Task: estimate the r2SCAN with HSE06 band edges result for ZrRh₃ on top of β-Ga₂O₃(100) (remark: this method failed its lab check).
Answer: n-type barrier height 0.24 eV and p-type barrier height 3.94 eV

Q: What does r2SCAN with hybrid band edges give for a GaN channel with a Ga₀.₈Y₀.₂O₁.₅ dielectric (remark: a learned potential made the glass; this method failed a lab check: barrier for electrons)?
A: The band offset CBM(Ga₀.₈Y₀.₂O₁.₅) − CBM(GaN) is 0.724 eV.

Task: estimate the r2SCAN with HSE06 band edges result for Ti₃Pt₅ on top of diamond(100) (remark: this method failed its lab check).
Answer: n-type barrier height 3.83 eV and p-type barrier height 1.47 eV

Q: What does r2SCAN with HSE06 band edges give for Nb₃Pt on top of GaP(110) (remark: this method failed its lab check)?
A: The n-type barrier height is 1.21 eV and the p-type barrier height is 1.03 eV.

Task: estimate the r2SCAN with HSE06 band edges result for PdSn on BAs(001) (remark: this method failed its lab check).
Answer: n-type barrier height 1.42 eV and p-type barrier height 0.34 eV

Q: What does r2SCAN with HSE06 band edges give for RuO2 on SiGe(001) (remark: this method failed its lab check)?
A: The n-type barrier height is 0.73 eV and the p-type barrier height is 0.30 eV.

Task: estimate the r2SCAN with HSE06 band edges result for MgEr on top of GaP(100) (remark: this method failed its lab check; 4f levels left out).
Answer: n-type barrier height 0.74 eV and p-type barrier height 1.50 eV

Task: estimate the r2SCAN+rVV10 with HSE06 band edges result for the 1T-TaSe₂–single-layer arsenene interface (remark: this method failed a lab check: a barrier's change between two contacts, against spectra).
Answer: n-type barrier height 1.252 eV and p-type barrier height 0.852 eV

Task: estimate the r2SCAN with HSE06 band edges result for MoSi2 on Si(111), with segregated Se (remark: this method failed its lab check).
Answer: n-type barrier height 0.43 eV and p-type barrier height 0.69 eV

Task: estimate the r2SCAN+rVV10 with HSE06 band edges result for CaO(100) (Fm-3m) with a TiAl(101) (P4/mmm) overlayer (remark: this method failed a lab check: a barrier's change between two metals on one substrate).
Answer: n-type barrier height 1.68 eV and p-type barrier height 3.64 eV

Q: What does r2SCAN+rVV10 with HSE06 band edges give for Pm-3m AuZn(110) on P-43m Cu3TaSe4(110) (remark: this method failed a lab check: a barrier's change between two metals on one substrate)?
A: The n-type barrier height is 1.20 eV and the p-type barrier height is 1.19 eV.

Task: estimate the r2SCAN+rVV10 with HSE06 band edges result for AlInAs₂(100) (P-4m2) [zincblende (110)] with a LaTe(100) (Fm-3m) overlayer (remark: this method failed a lab check: a barrier's change between two metals on one substrate).
Answer: n-type barrier height 0.74 eV and p-type barrier height 0.65 eV

Q: What does r2SCAN+rVV10 with HSE06 band edges give for Fd-3m PrPt2(110) on F-43m SiGe(110) (remark: this method failed a lab check: a barrier's change between two metals on one substrate; 4f levels left out)?
A: The n-type barrier height is 0.81 eV and the p-type barrier height is 0.20 eV.

Q: What does r2SCAN+rVV10 with HSE06 band edges give for MgAl₂O₄(111) (Fd-3m) with a Pd₃B(010) (Pnma) overlayer (remark: this method failed a lab check: a barrier's change between two metals on one substrate)?
A: The n-type barrier height is 4.35 eV and the p-type barrier height is 2.92 eV.

Q: What does r2SCAN+rVV10 with HSE06 band edges give for Li₂Te(111) (Fm-3m) with a Ru₅Si₃(110) (Pbam) overlayer (remark: this method failed a lab check: a barrier's change between two metals on one substrate)?
A: The n-type barrier height is 0.87 eV and the p-type barrier height is 2.05 eV.

Task: estimate the r2SCAN with HSE06 band edges result for Ta2Co on 4H-SiC(0001) (remark: this method failed its lab check).
Answer: n-type barrier height 1.82 eV and p-type barrier height 1.32 eV

Task: estimate the r2SCAN with HSE06 band edges result for Cu on top of O-terminated diamond(111) (remark: this method failed its lab check).
Answer: n-type barrier height 4.00 eV and p-type barrier height 1.29 eV

Q: What does r2SCAN+rVV10 with HSE06 band edges give for LaOF(001) (P4/nmm) with an Ir₃Si₄(100) (Pnma) overlayer (remark: this method failed a lab check: a barrier's change between two metals on one substrate)?
A: The n-type barrier height is 2.38 eV and the p-type barrier height is 4.02 eV.

Task: estimate the r2SCAN+rVV10 with HSE06 band edges result for MgGeN₂(100) (Pna2₁) with a Hf₂Si(101) (I4/mcm) overlayer (remark: this method failed a lab check: a barrier's change between two metals on one substrate).
Answer: n-type barrier height 1.63 eV and p-type barrier height 2.54 eV

Task: estimate the r2SCAN with hybrid band edges result for amorphous Hf0.7Nb0.3O2.15 on GaN (remark: a learned potential made the glass; this method failed a lab check: barrier for electrons).
Answer: band offset CBM(Hf₀.₇Nb₀.₃O₂.₁₅) − CBM(GaN) 1.407 eV

Task: estimate the r2SCAN with hybrid band edges result for a 4H-SiC channel with a Zr₀.₆Si₀.₄O₁.₂₂N₀.₅₂ dielectric (remark: a learned potential made the glass; this method failed a lab check: barrier for electrons).
Answer: band offset CBM(Zr₀.₆Si₀.₄O₁.₂₂N₀.₅₂) − CBM(4H-SiC) 0.551 eV

Task: estimate the r2SCAN with HSE06 band edges result for HfNi₂Ga on top of SiGe(100) (remark: this method failed its lab check).
Answer: n-type barrier height 0.53 eV and p-type barrier height 0.50 eV

Q: What does r2SCAN with HSE06 band edges give for Ru₂Si on top of AlN(10-10) (remark: this method failed its lab check)?
A: The n-type barrier height is 2.78 eV and the p-type barrier height is 2.83 eV.

Q: What does r2SCAN+rVV10 with HSE06 band edges give for the Cr(110)–single-layer GeSe interface (remark: the sheet didn't stay whole; this method failed a lab check: a barrier's change between two contacts, against spectra)?
A: The n-type barrier height is 0.926 eV and the p-type barrier height is 0.945 eV.

Q: What does r2SCAN with HSE06 band edges give for Gd₃Si₅ on top of AlP(001) (remark: this method failed a lab check: a barrier's change between two contacts on one III–V crystal; this method failed a lab check: a barrier's change between two nitrides or other such compounds on Si or Ge; 4f levels left out)?
A: The n-type barrier height is 0.30 eV and the p-type barrier height is 1.96 eV.

Q: What does r2SCAN+rVV10 with HSE06 band edges give for ZnSe(110) (F-43m) with a CoSi₂(111) (Fm-3m) overlayer (remark: this method failed a lab check: a barrier's change between two metals on one substrate)?
A: The n-type barrier height is 0.73 eV and the p-type barrier height is 1.61 eV.

Q: What does r2SCAN+rVV10 with HSE06 band edges give for AgAlS₂(110) (I-42d) with a Bi(0001) (R-3m) overlayer (remark: this method failed a lab check: a barrier's change between two metals on one substrate)?
A: The n-type barrier height is 1.35 eV and the p-type barrier height is 1.84 eV.

Task: estimate the r2SCAN with HSE06 band edges result for OsO₂ on top of c-BN(001) (remark: this method failed its lab check).
Answer: n-type barrier height 3.13 eV and p-type barrier height 2.65 eV

Q: What does r2SCAN with HSE06 band edges give for TaPd3 on AlAs(001) (remark: this method failed its lab check)?
A: The n-type barrier height is 0.78 eV and the p-type barrier height is 1.21 eV.

Task: estimate the r2SCAN+rVV10 with HSE06 band edges result for P-3m1 Ag2F(10-10) on P213 ZrOS(100) (remark: this method failed a lab check: a barrier's change between two metals on one substrate).
Answer: n-type barrier height 2.03 eV and p-type barrier height 1.45 eV

Q: What does r2SCAN+rVV10 with HSE06 band edges give for a film of Rh(111) on ilmenite-structured ZnTiO₃(0001)?
A: The n-type barrier height is 2.16 eV.

Q: What does r2SCAN with HSE06 band edges give for VNi₂ on top of AlGaN₂(10-10) (remark: this method failed its lab check)?
A: The n-type barrier height is 1.66 eV and the p-type barrier height is 2.52 eV.